First-principles data

Q: What does r2SCAN+rVV10 give for tetragonal CaNi2P2 in No. 139?
A: The computed energy gap is 0.00 eV.

Q: What does DD-r2SCANH with spin-orbit coupling give for orthorhombic La2ZrS5 in No. 62?
A: The computed energy gap is 2.07 eV.

Q: What does hybrid DFT (HSE06) give for tetragonal BaMg6Hg2 in No. 123?
A: The computed energy gap is 0.00 eV.

Task: estimate the hybrid DFT (HSE06) result for monoclinic Cu2BeSnTe4 in No. 7.
Answer: computed energy gap 0.72 eV

Task: estimate the hybrid DFT (HSE06) result for CdSiN2 in Pna21.
Answer: computed energy gap 2.85 eV

Q: What does hybrid DFT (HSE06) give for ScOBr in Pmmn?
A: The computed energy gap is 4.80 eV.

Task: estimate the DFT (r2SCAN) result for Co3Al3Si in R-3m.
Answer: computed energy gap 0.00 eV

Task: estimate the hybrid DFT (HSE06) result for rhombohedral Rb4SrI6 in No. 167.
Answer: computed energy gap 4.71 eV

Q: What does DFT (r2SCAN) give for hexagonal V36Rh17AlC18 in No. 187?
A: The computed energy gap is 0.00 eV.

Task: estimate the DD-RSH-CAM with spin-orbit coupling result for BaGaF5 in P212121.
Answer: computed energy gap 12.42 eV

Q: What does hybrid DFT (HSE06) give for tetragonal Cd5Al2Te8 in No. 119?
A: The computed energy gap is 1.98 eV.

Q: What does HSE06+D3 give for Ag2HgGeSe4 in I-4?
A: The computed energy gap is 0.90 eV.